First-principles data

Q: What does RPBE//r2SCAN+rVV10 give for the removal of one surface atom as SiF4(g) on α-cristobalite SiO2(101) slab with 1.2 HF nm⁻² adsorbed on its F-covered face (initially 4.9 F nm⁻²) (1.63 nm^2 surface supercell) (remark: not checked against measurements; a rebuilt layer, which a real surface needn't reach; an upper bound)?
A: The energy cost of removal at the easiest site found, with any ligands abstracted from the surface is 1.27 eV.

Task: estimate the r2SCAN+rVV10 result for the removal of one surface atom as Cu(g) on initially unpassivated copper (110) surface with fluorine adsorbed to an areal density of 11.2 atoms/nm² (0.72 nm^2 surface supercell) (remark: not checked against measurements; a rebuilt layer, which a real surface needn't reach; an upper bound).
Answer: energy cost of removal at the easiest site found, with any ligands abstracted from the surface 4.16 eV

Q: What does r2SCAN+rVV10 give for the removal of one surface atom as GeH(g) on initially bare Si0.5Ge0.5(100), with buckled dimers (p(2×2)), after adsorbing 4.9 HCl per nm² (1.23 nm^2 surface supercell) (remark: not checked against measurements; a rebuilt layer, which a real surface needn't reach; an upper bound; one random arrangement of the alloy)?
A: The energy cost of removal at the easiest site found, with any ligands abstracted from the surface is 5.50 eV.

Task: estimate the HSE06//r2SCAN+rVV10 result for the removal of one surface atom as SiCl(g) on initially bare Si(100), with buckled dimers (p(2×2)), after adsorbing 1.7 HCl per nm² (1.18 nm² cell) (remark: not checked against measurements; an upper bound).
Answer: energy cost of removal at the easiest site found, with any ligands abstracted from the surface 5.94 eV

Task: estimate the r2SCAN+rVV10 result for the removal of one surface atom as AlF(g) on initially unpassivated aluminum (110) surface with fluorine adsorbed to an areal density of 8.9 atoms/nm² (0.90 nm^2 surface supercell) (remark: not checked against measurements; a rebuilt layer, which a real surface needn't reach; an upper bound).
Answer: energy cost of removal at the easiest site found, with any ligands abstracted from the surface 2.99 eV

Task: estimate the RPBE//r2SCAN+rVV10 result for the removal of one surface atom as SiH3(g) on 4H-SiC(0001), with one H on each top Si atom, after adsorbing 12.2 H per nm² (0.98 nm² cell) (remark: not checked against measurements; a rebuilt layer, which a real surface needn't reach; an upper bound; on the hexagonally stacked one of this polytype's two terraces).
Answer: energy cost of removal at the easiest site found, with any ligands abstracted from the surface 2.57 eV

Q: What does HSE06//r2SCAN+rVV10 give for the removal of one surface atom as HfCl4(g) on aminated monoclinic HfO2(001) (3.8 bridging NH2/nm², 3.8 bridging OH/nm²) after adsorption of 5.7 HCl/nm² (1.05 nm^2 surface supercell) (remark: not checked against measurements; a rebuilt layer, which a real surface needn't reach; an upper bound; the starting surface has a lower form)?
A: The energy cost of removal at the easiest site found, with any ligands abstracted from the surface is 3.03 eV.

Task: estimate the rev-vdW-DF2//r2SCAN+rVV10 result for the removal of one surface atom as Mo(g) on initially unpassivated molybdenum (110) surface with bromine adsorbed to an areal density of 3.6 atoms/nm² (0.84 nm^2 surface supercell) (remark: not checked against measurements; an upper bound).
Answer: energy cost of removal at the easiest site found, with any ligands abstracted from the surface 7.94 eV

Task: estimate the r2SCAN+rVV10 result for the removal of one surface atom as GaCl3(g) on GaN(0001), with OH on three in four of the top Ga atoms and H2O on the rest, after replacing 5.7 OH per nm² by Cl (1.05 nm² cell) (remark: not checked against measurements; a rebuilt layer, which a real surface needn't reach; an upper bound; the polar slab has an unscreened field; the starting surface has a lower form).
Answer: energy cost of removal at the easiest site found, with any ligands abstracted from the surface 4.79 eV

Q: What does rev-vdW-DF2//r2SCAN+rVV10 give for the removal of one surface atom as H2O(g) on rearranged form of bare β-Ga2O3(010), after adsorbing 2.9 H per nm² (1.37 nm² cell) (remark: not checked against measurements; a rebuilt layer, which a real surface needn't reach; an upper bound)?
A: The energy cost of removal at the easiest site found, with any ligands abstracted from the surface is 2.23 eV.

Q: What does r2SCAN+rVV10 give for the removal of one surface atom as SO2(g) on single-layer MoS2 after substitution of 2 O for each of 0.7 S atoms per nm² (1.40 nm^2 surface supercell) (remark: not checked against measurements; an upper bound)?
A: The energy cost of removal at the easiest site found, with any ligands abstracted from the surface is 5.14 eV.

Q: What does rev-vdW-DF2//r2SCAN+rVV10 give for the removal of one surface atom as TiO2(g) on initially bare TiN(100), after replacing 11.2 N per nm² by O (0.71 nm² cell) (remark: not checked against measurements; an upper bound; the slab may be too thin)?
A: The energy cost of removal at the easiest site found, with any ligands abstracted from the surface is 8.49 eV.

Task: estimate the RPBE//r2SCAN+rVV10 result for the removal of one surface atom as NH3(g) on AlN(10-10) (initially clean) + 6.5 HF(ads) per nm² (0.93 nm^2 surface supercell) (remark: not checked against measurements; an upper bound).
Answer: energy cost of removal at the easiest site found, with any ligands abstracted from the surface 5.48 eV

Task: estimate the r2SCAN+rVV10 result for the removal of one surface atom as SiF4(g) on β-Si3N4(10-10) after N → 3 F substitution at 4.5 sites/nm² on the clean surface (1.32 nm^2 surface supercell) (remark: not checked against measurements; a rebuilt layer, which a real surface needn't reach; an upper bound).
Answer: energy cost of removal at the easiest site found, with any ligands abstracted from the surface 5.91 eV

Task: estimate the r2SCAN+rVV10 result for the removal of one surface atom as AlBr3(g) on OH-covered am-Al2O3 in a rearranged geometry, with 3.6 × 10¹⁴ OH/cm² replaced by Br (1.11 nm^2 surface supercell) (remark: not checked against measurements; a rebuilt layer, which a real surface needn't reach; an upper bound; one patch of a glass that a learned potential made).
Answer: energy cost of removal at the easiest site found, with any ligands abstracted from the surface 6.16 eV

Q: What does r2SCAN+rVV10 give for the removal of one surface atom as GeF(g) on Ge(100) slab with HF uptake of 1.6 molecules per square nanometre, built from the bare p(2×2) surface with buckled dimers (1.28 nm^2 surface supercell) (remark: not checked against measurements; an upper bound)?
A: The energy cost of removal at the easiest site found, with any ligands abstracted from the surface is 4.83 eV.